DFT results

crystal & system & theory & remark & result \\
\hline
corundum (aluminum(III) oxide) & (Zr$_{Al}$–Mg$_{Al}$) defect complex, in its lowest form at each charge & HSEsol & the supercell may bias an open shell's anisotropy; not checked against measurements & P$_{min}$ (q = -1, E$_F$ at VBM), lowest principal value of the elastic dipole tensor P$_{ij}$ (P > 0 for expansion) 18.1 eV; intermediate principal double-force moment of the defect (elastic dipole, positive = expansive), charge -1, Fermi level at the top of the valence band 30.3 eV; largest principal value of the elastic dipole tensor in charge state -1 with the Fermi level at the VBM (positive for lattice expansion) 32.9 eV \\
3C-carborundum & (V$_{Si}$–P$_{Si}$) defect complex, in its lowest form at each charge & DD-r2SCAN & the spin is unsure; not checked against measurements & P$_{min}$ (q = 0), lowest principal value of the elastic dipole tensor P$_{ij}$ (P > 0 for expansion) -1.4 eV; middle principal value of the elastic dipole tensor P$_{ij}$ at q = 0 (positive = expands the crystal) -0.6 eV; largest principal value of the elastic dipole tensor in charge state 0 (positive for lattice expansion) 1.4 eV \\